LAK on r2SCAN geometries gives an O atom (bonded to 3 In and 1 Ga; 3.05 Å from the defect) at interstitial H (charge +1; as a hydroxyl; nearest metals Ga at 2.4 Å, Ga at 2.6 Å, Ga at 2.7 Å, In at 2.8 Å and In at 2.9 Å) in amorphous In-Ga oxide (In:Ga = 1:5) (remark: such values missed their lab check; a learned potential made the glass) a quadrupole coupling C_Q of ¹⁷O of 2.43 MHz.

harmonic transition-state theory on RPBE//rev-vdW-DF2 predicts that the reaction Ni(CH2CHCH2)(Cp)* → Ni(cyclo[CCHCHCHCH])(CH2CHCH2)* + H* on Al/Ni-terminated NiAl(110) precovered with 2.1 CH3CH(CH2)CH3 per nm² (simulation cell of 0.94 nm² in the surface plane) (remark: may be too fast, as any rise to the separated fragments isn't counted; the reactant is unbound in this method, so this means little) has a log10 of the forward rate constant in s⁻¹ (200 °C) of -1.3, a log10 of the forward rate constant in s⁻¹ (300 °C) of 1.1 and a log10 of the forward rate constant in s⁻¹ (400 °C) of 2.8.

DD-PBE0 on HSE06 geometries gives a vacancy–boron defect pair (V(N)–B(N)) in h-boron nitride (at the measured lattice, charge 0, spin 1/2, about Cs symmetry, nucleus: B with 3 B at 1.58 to 1.63 Å, part of the defect and with the most spin) an isotropic ¹¹B hyperfine coupling a of 0.85 MHz, an axial ¹¹B hyperfine coupling b (A∥ = a + 2b) of 21.3 MHz, a quadrupole coupling eQVzz/h of ¹¹B of 4.59 MHz and a net spin on the atom (in its Voronoi cell) of 0.389 electrons.

RPBE//rev-vdW-DF2 predicts that Al(N(CH3)2)* decomposition to Al* and N(CH3)2* on aluminum-terminated Ni2Al3(10-11) (remark: this method puts whole depositions too far uphill) has a reaction energy (each species adsorbed separately) of -0.66 eV.

r2SCAN+rVV10//rev-vdW-DF2 gives the elementary step Al(CH3CH(CH2)CH3)2* + ZrF4* → Al(CH3CH(CH2)CH3)2F* + ZrF3* over the Al-terminated D023 ZrAl3(110) slab (remark: the same calculation in rev-vdW-DF2 missed its lab check; the saddle has no imaginary mode on a rigid slab) an activation barrier from the separately adsorbed reactants of 1.00 eV.

HSE06 predicts that Si_2O≡Si dangling bond near the Si(001)/HfSiO4 interface (0.7 Å into the Si from interface 1, the upper (001) face of Si against HfSiO4, total charge +1, reaction: Si-H + H on an anion → bare Si + H2) (remark: one path at one site in one model; the reactants have a lower arrangement; this method missed its lab check) has an energy of the initial state relative to the neutral dangling bond alone, H2 in the gas and a hole at the valence edge of Si of -0.84 eV.

rev-vdW-DF2 gives cyclo[C(CH3)CH(SiI2)CHCHCH]* → cyclo[C(CH3)CH(SiI)CHCHCH]* + I* on the Sc/Si-terminated ScSi(010) surface (axes c < a < b) a Si-I distance in the transition state (breaking bond) of 3.43 Å, a magnitude of the transition state's imaginary frequency (rigid slab) of 38 cm-1, a net Bader charge on the adsorbate in the transition state of -1.62 e and a zero-point correction to the forward barrier of -0.02 eV.

DD-PBE0 on HSE06 geometries gives a nitrogen–aluminum defect pair (N(O)–Al(Zr)) in hafnium zirconate (Pc, #7) (polar orthorhombic phase, Hf and Zr in alternate (001) planes, charge +3, spin 1/2, on the O site with 1 Hf and 2 Zr at a mean 2.11 Å, about C1 symmetry, nucleus: Hf with 7 O at 2.06 to 2.30 Å, 3.1 Å from the atom with the most spin) a net spin on the atom (in its Voronoi cell) of 0.010 electrons.

HSE06 ΔSCF on r2SCAN+rVV10 geometries predicts that a C atom (bonded to 3 H and N; one of 8 alike) of intact adsorbed Zr(NMe2)4 on dried amorphous SiO2, with strained, exposed Si and 1.4 free OH per nm² (coverage 0.69 per nm²) (remark: not checked against measurements; one small patch, and a learned potential made the glass; the surface is metastable, as it has a lower form) has a core-level C 1s binding-energy shift (relative to C bonded to 3 H and N in gaseous Zr(NMe2)4, a mean over 8 such atoms) of 0.82 eV.

PBEsol on r2SCAN geometries predicts that H-free amorphous silicon oxycarbide (9% C) with one extra Ir atom (charge state 0, averaged over the lowest-energy site in each cell) (remark: not checked against measurements; the glass is a bond-switching model; the glass settled further in some cells) has a solution energy (against bulk Ir) of 4.01 eV and a solution energy (against a free Ir atom) of -4.36 eV.

LAK on r2SCAN geometries predicts that an O atom (bonded to 1 In and 3 Zn; 2.77 Å from the defect) at interstitial H (charge -1; as H on metal; nearest metals Zn at 1.6 Å, Zn at 1.7 Å, Zn at 2.4 Å, Zn at 2.5 Å and In at 3.1 Å) in amorphous In-Zn oxide (In:Zn = 1:5) (remark: such values missed their lab check; a learned potential made the glass; usually not the lowest form at this charge) has a quadrupole coupling C_Q of ¹⁷O of 3.24 MHz.

RPBE on r2SCAN geometries gives the Al PKA in aluminium nitride (P6_3mc, #186) (WZ, 4 bonds to N, 192-atom cell, 0 K, knock-on ≈3° off [10-10], 59° from head-on with a bonded atom, impact parameter b = 0.5 Å to N 3.6 Å ahead, E_PKA = 97.2 eV, single run) (remark: not checked against measurements) an energy stored in the relaxed damage of 11.12 eV.

G0W0@ωB97X-D3(BJ)//ωB97X-D3(BJ) predicts that gaseous WCl4(OH) (name: tetrachloro(hydroxo)tungsten) (remark: not checked against measurements) has a binding energy of occupied level 13 (counted from the highest, with levels of like energy grouped) of 14.7 eV, a binding energy of occupied level 14 (counted from the highest, with levels of like energy grouped) of 15.0 eV, a binding energy of occupied level 15 (counted from the highest, with levels of like energy grouped) of 15.2 eV, a binding energy of occupied level 16 (counted from the highest, with levels of like energy grouped) of 18.9 eV, a binding energy of occupied level 17 (counted from the highest, with levels of like energy grouped) of 24.7 eV and a binding energy of occupied level 18 (counted from the highest, with levels of like energy grouped) of 25.5 eV.

r2SCAN+rVV10 on rescaled rev-vdW-DF2 geometries gives a substitutional Sb impurity at a lattice site 0.7 Å beneath the (111) surface of Mo (relaxed Sb position: off-site) (remark: the same calculation in rev-vdW-DF2 missed its lab check on pure metals) a substitution energy (Sb taken from gaseous SbH3 minus 3/2 H2, Mo returned to solid Mo) of -2.22 eV and a segregation energy (from the like site 5.2 Å deep, negative if this site is favored) of -1.90 eV.

r2SCAN with HSE06 band edges predicts that ruthenium in an interstitial position in zinc-blende cadmium(II) sulfide (optimal growth conditions for doping, Ru at 0 eV on a chemical-potential scale where the pure element is 0) (remark: a lower state may be missing; not checked against measurements) has a formation energy with Fermi level at valence band top (charge -1) of 6.77 eV.

r2SCAN ΔSCF gives an O atom (neighbours Zn at 1.96 Å (which has 5 O), In at 2.11 Å (6 O), In at 2.13 Å (3 O); 3.06 Å from the defect) at an O vacancy with one H 3.6 Å away (charge -1; as H on metal; the missing O was bonded to 3 In and 1 Zn; the metals nearest to the vacant site are In at 1.7 Å, In at 2.0 Å, In at 2.3 Å, In at 3.5 Å and In at 3.9 Å) in amorphous InGaZnO_x (In/Ga/Zn molar ratio 10/1/1) (remark: not checked against measurements; a learned potential made the glass; it may ionize in a larger cell; metals trap two of the electrons, and in HSE06 such forms are almost never as stable as charge +1; without the cell's charged background, about 0.2 eV higher per unit of positive charge) a core-level O 1s binding-energy shift (relative to its element's mean in the defect-free film) of -0.32 eV.

r2SCAN + T-matrix and Boltzmann transport predicts that C on In's site in zinc-blende InP (F-43m) (charge -1, C relaxed off the site, no free-carrier scattering, 1e20 defects/cm³) (remark: this method missed its lab check on dopants that give free carriers; the defect's scattering is probably a little low; rough, as its electronic state depends on the k-points) has a lattice thermal conductivity at 300 K (with only the defect's force-constant change) of 19.8 W/(m K).

r2SCAN ΔSCF predicts that Si on Sb's site next to a vacancy of Sb in zinc-blende GaSb (F-43m) (charge 0, atom: Ga with 1 Si at 2.39 Å and 2 Sb at 2.64 Å, 2.4 Å from the defect) (remark: such values missed their lab check, which had only other elements; one k-point can split like atoms by about 0.3 eV; less sure, as charge may have moved towards the hole) has a core-level Ga 2p binding-energy shift (relative to the perfect crystal) of 0.23 eV and a final-state (screening) part of the Ga 2p shift (relative to the perfect crystal) of -0.03 eV.

binary-encounter-Bethe (BEB) theory on G0W0 levels//ωB97X-D3(BJ) gives gaseous Ir(cod) (name: (1,5-cyclooctadiene)iridium) (remark: not checked against measurements) a total electron-impact ionization cross section at 50 eV of 31.0 Å², a total electron-impact ionization cross section at 70 eV of 31.9 Å², a total electron-impact ionization cross section at 100 eV of 30.5 Å², a total electron-impact ionization cross section at 200 eV of 23.8 Å², a total electron-impact ionization cross section at 500 eV of 13.8 Å² and a total electron-impact ionization cross section at 1000 eV of 8.29 Å².

LAK on r2SCAN geometries gives an O atom (bonded to 3 Ga; 3.61 Å from the defect) at an O vacancy (charge +2; the missing O was bonded to 2 Ga and 1 Zn; nearest metals Zn at 2.2 Å, Ga at 2.7 Å, Ga at 3.3 Å, Ga at 3.5 Å and Zn at 3.5 Å) in amorphous gallium-zinc oxide (2:1 Ga:Zn) (remark: such values missed their lab check; a learned potential made the glass) a quadrupole coupling C_Q of ¹⁷O of 5.65 MHz.

rev-vdW-DF2 gives the surface step SiN(CH3)2* + H* → HN(CH3)2* + Si* over Co/Si-terminated CoSi2(110) (remark: the saddle is only one stage's, and another may be higher; DFT didn't follow the whole path) a N-Si distance in the transition state (breaking bond) of 3.06 Å, a N-H distance in the transition state (forming bond) of 1.02 Å, a magnitude of the transition state's imaginary frequency (rigid slab) of 109 cm-1, a net Bader charge on the adsorbate in the transition state of 0.26 e and a zero-point correction to the forward barrier of 0.11 eV.

HSE06 ΔSCF on r2SCAN geometries predicts that a Zn atom (with a share of the trapped electrons; neighbours O at 1.98, 2.09 and 2.12 Å; nearest metal Zn at 2.55 Å; 1.58 Å from the defect) at an O vacancy (charge 0; the missing O was bonded to 1 In, 1 Ga and 2 Zn; nearest metals Zn at 1.6 Å, Zn at 1.7 Å, In at 2.2 Å, Ga at 2.4 Å and Zn at 2.8 Å) in amorphous InGaZnO_x (In/Ga/Zn molar ratio 1/3/6) (remark: not checked against measurements; a learned potential made the glass) has a core-level Zn 2p binding-energy shift (relative to its element's mean in the defect-free film) of -0.13 eV.

rev-vdW-DF2//r2SCAN+rVV10 gives the ligand transfer Cl* + Al(CH3)3 → CH3* + AlCl(CH3)2, which hands CH3 to a top Cu atom (originally bonded to 3 Cl) on (110) CuCl (lateral cell area of 1.60 nm²) (remark: not checked against measurements; the whole slab distorted, so it may not be the real surface) an adsorption energy before reaction (negative if bound) of -0.58 eV and a reaction energy (from the separated reactants to the separated products, in the surface's lowest form found) of -0.13 eV.

r2SCAN on r2SCAN+rVV10 geometries predicts that an N atom (in C2H6N; bonded to 2 C, and to Si of the surface) of reacted Sn(NMe2)4 (split into C6H18N3Sn (on Ge and Si) and C2H6N (on Si)) on clean p(2×2)-reconstructed Si0.5Ge0.5(100) surface with asymmetric dimers (adsorbate coverage of 0.82 per nm²) (remark: one random arrangement of the alloy; other products may be lower) has a Bader charge of N (ground state) of -1.55 e, a Bader charge of N (with the core hole, counting its charge) of -1.35 e and an adsorbate's gain of Bader electrons with the core hole (which overstates the charge transfer) of 0.19.

optB88-vdW//rev-vdW-DF2 gives the decomposition of adsorbed MoO(HCl)(NH) to adsorbed MoO(NH) and HCl over the Mo/N-terminated (001) surface of β-Mo2N (remark: the same calculation in rev-vdW-DF2 missed its lab check; the program warned about an electronic state; no saddle was found on the path) an energy of the proposed path's top above the adsorbed reactant of 0.34 eV.

rev-vdW-DF2 gives an ordered monolayer of the thiol C6H6S (R-SH → RS* + ½ H2, R = phenyl) on pristine (100) face of ZrN (packing density 3.18 molecules/nm², 1 per supercell) (remark: this kind of calculation missed its lab check) a monolayer thickness (from the uncoated surface's top atom to the molecules', not counting H) of 4.6 Å.

rev-vdW-DF2 predicts that the reaction Ru(cod)(CO)3* → Ru(cod)(CO)2* + CO* on Ru(0001) precovered with 10.1 H per nm² (1.59 nm² cell, cod: 1,5-cyclooctadiene) (remark: this method missed its lab check on clean surfaces' barriers; the search may have missed a lower arrangement of the layer; the clean surface's value is doubtful) has an energy of the transition state less that on the clean surface, both relative to the gas of 0.65 eV.

B3LYP-D4/C-PCM predicts that the intermediate in the aqueous cleavage of the Si-H bond of SiH(GeH3)(OH)-H (a cluster model of SiGe) by HF (3 further explicit waters, etchant at 1 mol/L, associative path; at this point: adduct) has a Si-H distance (bond to the leaving group) of 1.487 Å, a Si-F distance (new bond) of 1.869 Å and an angle between the new bond and the bond to the leaving group of 89 degrees.

optB86b-vdW on r2SCAN geometries gives Co on Si's site in ZrSi2 (Cmcm) (the lowest of the inequivalent sites, rich limits set by the pure elements or spontaneous vacancies, ignoring other compounds) (remark: not checked against measurements) a solution energy (Zr-rich, Co from bulk Co) of -0.37 eV and a solution energy (Si-rich, Co from bulk Co) of 0.64 eV.

transition-state theory on RPBE//r2SCAN+rVV10 predicts that the reaction SiH2Cl* → SiH2* + Cl* (decomposition of an adsorbed fragment; the group's Cl moves to a surface Si atom that is three or more bonds from its site, and its Si atom bonds to a surface Si atom that is two bonds from its site) at the two atoms of one dimer (Si-SiH2Cl and Si-Cl) on otherwise clean Si(001)-2×1, strained by +3.0% in its plane (2.51 nm² cell) (remark: r2SCAN+rVV10 missed its lab check on barriers; a bare dimer is flat rather than buckled in some state; on this stretched face a flat dimer may be lower; the path was followed in a higher electronic state; the reference surface relaxed to a lower form) has a log10 of the rate constant of crossing the barrier in s⁻¹ (400 °C) of 5.6, a log10 of the rate constant of crossing the barrier in s⁻¹ (600 °C) of 7.1, a log10 of the rate constant of crossing the barrier in s⁻¹ (800 °C) of 8.0 and a log10 of the rate constant of crossing the barrier in s⁻¹ (1000 °C) of 8.7.

DD-PBE0 on HSE06 geometries predicts that a zinc–magnesium defect pair (Zn(Al)–Mg(Al)) in α-aluminium oxide (R-3c, #167) (charge -1, spin 1/2, about C1 symmetry, nucleus: O with 2 Al at 1.86 to 1.97 Å, 1 Mg at 1.98 Å and 1 Zn at 2.08 Å, with the most spin) (remark: HSE06, which gave the structure, may spread the hole too far) has an isotropic ¹⁷O hyperfine coupling a of -45.8 MHz, an axial ¹⁷O hyperfine coupling b (A∥ = a + 2b) of -98.2 MHz, a quadrupole coupling eQVzz/h of ¹⁷O of -12.3 MHz and a net spin on the atom (in its Voronoi cell) of 0.613 electrons.

rev-vdW-DF2 predicts that Al(CH3)3(ad) on a Rh(211) slab preloaded with 1.7 acac ligands per nm² (1.78 nm² cell, acac: acetylacetonate) (remark: an adsorbed state may be short-lived; it may split as it lands) has a shortest bond from adsorbate Al to surface Rh of 2.43 Å, a shortest bond from adsorbate C to surface Rh of 2.13 Å and a longest Al-C bond length within the adsorbate of 2.42 Å.